optB88-vdW//rev-vdW-DF2 predicts that the reaction Ru(dmpd)* → Ru* + dmpd* on Ru(10-15) (dmpd: 2,4-dimethylpentadienyl) (remark: the same calculation in rev-vdW-DF2 missed its lab check; an earlier saddle may be higher) has a forward barrier Ea,fwd, referenced to the adsorbed reactant of 0.25 eV.

rev-vdW-DF2 predicts that transfer of the CH3C(O)CC(CH3)O ligand from adsorbed Mo(CH3C(O)CC(CH3)O) to the Mo(110) surface, giving Mo* and CH3C(O)CC(CH3)O* (remark: this method missed its lab check) has a forward barrier Ea,fwd, referenced to the adsorbed reactant of 0.53 eV.